Computed values

K2NaBiF6 (space group P21/c) was studied in DFT (r2SCAN), where its electron effective mass m$_e$* at 11° to [10$\bar{1}$] equals 1.4 m0, its electron effective mass along b equals 1.7 m0 and its electron effective mass m$_e$* at 24° to [101] equals 1.8 m0.
Within DFT (r2SCAN), Ti4SnBiN2 (space group P-6m2) is found to have a Re(ε) at 633 nm of -3.0 and an Im(ε) at 633 nm of 18.
Within hybrid DFT (HSE06), monoclinic CrOF (space group P2$_1$/c) is found to have a max abs(m) in Cr atomic spheres of 2.37 μ_B.
orthorhombic Y$_3$Pt$_3$Al (space group Cmcm) was studied in DFT (r2SCAN), where its absorption cross section per particle volume (C$_{abs}$/V) for a small sphere immersed in water, 400 to 700 nm equals 26 μm²/μm³ and its absorption cross section per particle volume (C$_{abs}$/V) for a small sphere immersed in water, 700 to 1350 nm equals 5.5 μm²/μm³.
Within r2SCAN+rVV10, triclinic C$_{30}$H$_{26}$F$_8$S$_2$ (space group P$\bar{1}$) is found to have a computed direct band gap of 2.57 eV.
orthorhombic La$_2$AlTe (space group Cmcm) was studied in r2SCAN+rVV10, where its average atomic basin volume of lanthanum from Bader analysis equals 26.5 Å³, its average atomic basin volume of aluminum from Bader analysis equals 33.1 Å³ and its average atomic basin volume of tellurium from Bader analysis equals 42.2 Å³.
orthorhombic Zn$_9$In$_3$Ga$_2$ (space group Immm) was studied in DFT (r2SCAN), where its absorptive part of the interband relative permittivity at 0.5 eV equals 231, its absorptive part of the interband relative permittivity at 0.75 eV equals 108, its absorptive part of the interband relative permittivity at 1 eV equals 60, its absorptive part of the interband relative permittivity at 1.25 eV equals 44, its absorptive part of the interband relative permittivity at 1.5 eV equals 31 and its absorptive part of the interband relative permittivity at 2 eV equals 16.
orthorhombic MgZr$_3$Al (space group Cmcm) was studied in DFT (r2SCAN), where its resistivity–mean free path product along the worst axis equals 50.1 ×10⁻¹⁶ Ω m².
Within DFT (r2SCAN), orthorhombic Cs$_2$AgAu (space group Amm2) is found to have a ΔH$_f$ of -0.17 eV/atom.
MgFeCrO4 (space group P4122) was studied in r2SCAN+U, where its nearest-neighbour Mg–O distance equals 1.97 angstrom, its nearest-neighbour Cr–O distance equals 2.00 angstrom and its nearest-neighbour Fe–O distance equals 2.03 angstrom.
Within r2SCAN+rVV10, orthorhombic La$_4$SbSe$_3$ (space group Cmmm) is found to have an orbital-resolved DOS at E$_F$ for La 5d (eV⁻¹ per La atom) of 0.69, an orbital-resolved DOS at E$_F$ for La 4f (eV⁻¹ per La atom) of 0.16, an orbital-resolved DOS at E$_F$ for Sb 5s (eV⁻¹ per Sb atom) of 0.001, an orbital-resolved DOS at E$_F$ for Sb 5p (eV⁻¹ per Sb atom) of 0.11 and an orbital-resolved DOS at E$_F$ for Se 4p (eV⁻¹ per Se atom) of 0.053.
Within DFT (r2SCAN), tetragonal NbCo$_5$Ga$_4$ (space group P4/mmm) is found to have an atomic volume of 12.3 Å³/atom.
Within DFT (r2SCAN), cubic ordered Ba$_{0.25}$Ca$_{0.75}$F$_2$ (space group Pm$\bar{3}$m) is found to have a dE_g/dP of 40.2 meV/GPa, a computed change in band gap per unit volumetric strain of -3.20 eV, a computed change in the smallest direct energy gap per unit volumetric strain of -4.83 eV and an incompressibility K of 79.6 GPa.
Within DFT (r2SCAN), hexagonal ScMnGe (space group P$\bar{6}$2m) is found to have a bulk modulus of 92 GPa.
monoclinic IrPtSb$_4$ (space group P2$_1$/c) was studied in DFT (r2SCAN), where its average interband dielectric loss factor ε″ over the 800–2500 nm band equals 15.
hexagonal W$_2$MoSe$_2$S$_4$ (space group P$\bar{6}$m2) was studied in r2SCAN+rVV10, where its m$_e$* in the ab plane equals 0.31 m0 and its electron effective mass along c equals 11 m0.